DFT results

rhombohedral IrB₆O₁₂ in R3̄, No. 148, start: r²SCAN by spin-polarised G₀W₀@r2SCAN -> E(lowest empty d) − E_CBM (G0W0, r2SCAN starting point) 0.00 eV